At the PET-OMat-S (machine-learned potential) level, CoCd2 (space group Fddd) shows a softest optical mode frequency at q = 0 (negative if unstable) of 41.32 cm^-1.
At the r2SCAN level, PtCuNi (space group F-43m) shows a softest optical mode frequency at q = 0 (negative if unstable) of 133.6 cm^-1.
According to PET-OMat-S (machine-learned potential), a two-dimensional crystal of AlBSb2 has a softest optical mode frequency at q = 0 (negative if unstable) of -99.57 cm^-1.
Experimentally, HfSiO4 (phase not stated) has an electronic permittivity of 3.8. According to PBE, hafnium(IV) silicate (space group P21/m) has a softest optical mode frequency at q = 0 (negative if unstable) of 68.33 cm^-1, a mean clamped-ion dielectric constant of 3.941 and a directionally averaged long-wavelength refractive index of 1.985.
According to rev-vdW-DF2, cinnabar-type mercury(II) selenide (using the HgS cell parameters) has a softest optical mode frequency at q = 0 (negative if unstable) of 35.07 cm^-1.
Experiment gives HfSSe (CdI2 type, P-3m1) an electronic permittivity of 9.8 (in the basal plane, 298 K, infrared reflectance). According to PBE+D3(BJ), HfSSe (space group P3m1) has a softest optical mode frequency at q = 0 (negative if unstable) of 107.1 cm^-1 and a mean clamped-ion dielectric constant of 11.08.
According to PBEsol, a two-dimensional crystal of indium(II) sulfide has a softest optical mode frequency at q = 0 (negative if unstable) of 38.99 cm^-1.
According to LDA, hexagonal zinc monosulfide (uniaxial [0001] strain of +2.25%) has a softest optical mode frequency at q = 0 (negative if unstable) of 73.82 cm^-1.
According to PBEsol, a sheet of WMoS2Se2 (+1.5% biaxial strain in its plane) has a softest optical mode frequency at q = 0 (negative if unstable) of 112.7 cm^-1.
According to PW91, ZrPtGe (space group F-43m) has a softest optical mode frequency at q = 0 (negative if unstable) of 169.3 cm^-1, a mean clamped-ion dielectric constant of 17.94, a directionally averaged long-wavelength refractive index of 4.236 and an optical anisotropy Δn (ne − no) of 0.000.
At the MACE-MPA-0 (machine-learned potential) level, SiSn (space group R3m) shows a softest optical mode frequency at q = 0 (negative if unstable) of 35.00 cm^-1.
At the PET-OMAD-S (machine-learned potential) level, BaZrAg2Sb4 (space group P4mm) shows a softest optical mode frequency at q = 0 (negative if unstable) of 45.64 cm^-1.